## BaTiV2O8 in C2/m, P substituting for O (site 1 of 3), 1 in 32
DFT (r2SCAN) results
remark: doubtful: a label or description may not fit the structure that was computed
average distance from the impurity site to the 2 nearest atoms: 2.022 Å

## tetragonal TiV2Sn in P4_2/mmc, Nb substituting for Ti, 25% Nb-doped
DFT (r2SCAN) results
remark: doubtful: the cells may differ in a second way, such as a distortion that only some of them made, so their differences needn't come from the stated change
average distance from the impurity site to the 2 nearest atoms: 2.415 Å

## KAuHgS2 in P-1, Mg substituting for Au, 1 in 6
DFT (PBEsol) results
average distance from the impurity site to the 2 nearest atoms: 2.428 Å
change in average atomic volume: 3.011 %

## KAuSe in Cmcm, Mg substituting for Au, 1 in 8
DFT (r2SCAN) results
average distance from the impurity site to the 2 nearest atoms: 2.562 Å
change in average atomic volume: -0.338 %

## cubic SrTiO3 in Pm-3m, Si substituting for O, 1 in 24
DFT (r2SCAN) results
average distance from the impurity site to the 2 nearest atoms: 2.279 Å
change in average atomic volume: 4.900 %

## orthorhombic arsenic pentaselenide in Fdd2, P substituting for Se (next to 1 As and 1 Se), sublattice concentration 1/20
DFT (PBEsol) results
average distance from the impurity site to the 2 nearest atoms: 2.280 Å
change in average atomic volume: -4.248 %

## orthorhombic TeS in P2_12_12_1, I substituting for Te (site 2 of 2), sublattice concentration 1/16
r2SCAN+D3(BJ) results
average distance from the impurity site to the 2 nearest atoms: 3.080 Å
change in average atomic volume: -2.974 %

## double perovskite Ba2ScSbO6, P substituting for O, sublattice concentration 1/24
DFT (r2SCAN) results
average distance from the impurity site to the 2 nearest atoms: 2.339 Å
change in average atomic volume: 4.030 %

## CsCaI3 in R-3c, Cl substituting for I, 1 in 18
hybrid DFT (HSE06) results
average distance from the impurity site to the 2 nearest atoms: 2.710 Å

## Zn2BiSbO6 in R-3, F substituting for O, 1 in 18
DFT (r2SCAN) results
remark: doubtful: a control may not isolate what it is meant to, or may not be quite as described
average distance from the impurity site to the 2 nearest atoms: 2.245 Å

## 3R-LaCuO2, Cd substituting for Cu, 25% Cd-doped
DFT (r2SCAN) results
remark: doubtful
average distance from the impurity site to the 2 nearest atoms: 2.105 Å

## monoclinic SnF3 in C2/c, O substituting for F (site 1 of 3), sublattice concentration 1/36
DFT (PBEsol) results
average distance from the impurity site to the 2 nearest atoms: 1.979 Å
change in average atomic volume: -1.468 %

## trigonal mercury oxide in P3_221, Ir substituting for Hg, 16.7% Ir-doped
r2SCAN+rVV10 results
remark: doubtful
average distance from the impurity site to the 2 nearest atoms: 2.083 Å

## Sn6SiO8 in F-43m, Bi substituting for Sn, 16.7% Bi
DFT (r2SCAN) results
average distance from the impurity site to the 2 nearest atoms: 2.186 Å
change in average atomic volume: -1.967 %

## triclinic Cu2C3S3 in P-1, Al substituting for C (site 1 of 3), sublattice concentration 1/12
DFT (r2SCAN) results
average distance from the impurity site to the 2 nearest atoms: 1.943 Å
change in average atomic volume: 1.571 %

## hexagonal Sc3Zr3FeBi2 in P-62m, W substituting for Zr, 16.7% W-doped
DFT (r2SCAN) results
remark: doubtful: the cells may differ in a second way, such as a distortion that only some of them made, so their differences needn't come from the stated change
average distance from the impurity site to the 2 nearest atoms: 2.339 Å

## trigonal Ba4Ir2O9 in P-3m1, As substituting for O (6-fold site), sublattice concentration 1/18
DFT (r2SCAN) results
remark: doubtful: a label or description may not fit the structure that was computed
average distance from the impurity site to the 2 nearest atoms: 2.112 Å

## monoclinic YIrO5 in C2/c, P substituting for O (site 1 of 3), sublattice concentration 1/20
DFT (PBEsol) results
average distance from the impurity site to the 2 nearest atoms: 1.612 Å
change in average atomic volume: -0.001 %

## tetragonal Zr2VAuN in P4/mmm, Cr substituting for vanadium, 12.5% Cr-doped
DFT (r2SCAN) results
remark: doubtful: the cells may be in different spin or electronic states, so their differences needn't come from the stated change
average distance from the impurity site to the 2 nearest atoms: 1.992 Å

## KB2TaO6 in Pmn21, P substituting for O (site 2 of 4), 1 in 24
DFT (r2SCAN) results
average distance from the impurity site to the 2 nearest atoms: 2.559 Å
change in average atomic volume: 3.478 %

## monoclinic Ba2Sc2O5 in Cm, F substituting for O (4-fold site), sublattice concentration 1/20
hybrid DFT (HSE06) results
remark: doubtful: the cell, or its vacuum, may be too small for this result
average distance from the impurity site to the 2 nearest atoms: 2.160 Å

## cinnabar-type mercuric selenide, B substituting for Hg, 16.7% B-doped
r2SCAN+D3(BJ) results
average distance from the impurity site to the 2 nearest atoms: 1.810 Å
change in average atomic volume: -2.112 %

## Bi2Si3O9 in P63/m, Ge substituting for O (next to 2 Si), 1 in 18
DFT (PBEsol) results
remark: doubtful: the cells may differ in a second way, such as a distortion that only some of them made, so their differences needn't come from the stated change
average distance from the impurity site to the 2 nearest atoms: 2.190 Å

## orthorhombic caesium octahydrotriborate in Cmcm, C substituting for B (5-fold site), sublattice concentration 1/18
hybrid DFT (HSE06) results
average distance from the impurity site to the 2 nearest atoms: 1.094 Å
change in average atomic volume: 0.524 %

## NiIn6 in P4/mmm, Pb substituting for In (site 3 of 3), 1 in 24
DFT (r2SCAN) results
average distance from the impurity site to the 2 nearest atoms: 2.779 Å

## tetragonal silver metaborate in I-42d, H substituting for O, sublattice concentration 1/16
DFT (r2SCAN) results
average distance from the impurity site to the 2 nearest atoms: 1.858 Å
change in average atomic volume: 5.279 %

## rhombohedral Na2SiTeO6 in R3, F substituting for O (4-fold site), sublattice concentration 1/24
hybrid DFT (HSE06) results
remark: doubtful: the result may have an error that comes from the set-up or the analysis
average distance from the impurity site to the 2 nearest atoms: 2.004 Å

## α-molybdic oxide in Pnma, Se substituting for O (site 3 of 3), 4.17% Se-doped
r2SCAN+rVV10 results
remark: doubtful: the cells may differ in a second way, such as a distortion that only some of them made, so their differences needn't come from the stated change
average distance from the impurity site to the 2 nearest atoms: 2.489 Å
change in average atomic volume: 11.00 %

## Ba3SrTa2O9 in P63/m, S substituting for O (5-fold site), 1 in 18
hybrid DFT (HSE06) results
average distance from the impurity site to the 2 nearest atoms: 2.664 Å
change in average atomic volume: 1.668 %

## cubic strontium aluminum niobate in Fm-3m, As substituting for O, sublattice concentration 1/24
DFT (r2SCAN) results
average distance from the impurity site to the 2 nearest atoms: 2.361 Å
change in average atomic volume: 6.788 %

## rhombohedral Ba3Cr2S6 in R-3c, N substituting for S, sublattice concentration 1/24
DFT (r2SCAN) results
remark: not the ground state; doubtful: a label or description may not fit the structure that was computed
average distance from the impurity site to the 2 nearest atoms: 2.191 Å

## cubic potassium tantalum oxide, S substituting for O, 4.17% S-doped
hybrid DFT (HSE06) results
average distance from the impurity site to the 2 nearest atoms: 2.386 Å
change in average atomic volume: 7.016 %